Calculated properties

crystal; symmetry; case; theory; result
Y3Ag2Si4; C2/m; -; r²SCAN; "unit cell dimension a 10.73 Å; unit cell dimension b 4.240 Å; lattice constant c 8.211 Å"
HfTaSnS6; P3m1; -; r2SCAN+D3(BJ); "unit cell dimension a 3.553 Å; lattice constant c 17.72 Å"
TeS; #1; point defect P_S (site 3 of 3), 1-in-12 replacement; GGA-PBEsol; "unit cell dimension a 4.044 Å; unit cell dimension b 4.150 Å; lattice constant c 10.43 Å; mean distance between the dopant and the closest atom 2.135 Å; relative variation of the volume per atom -2.178 %"
LaPdSi; P213; -; r²SCAN; unit cell dimension a 6.469 Å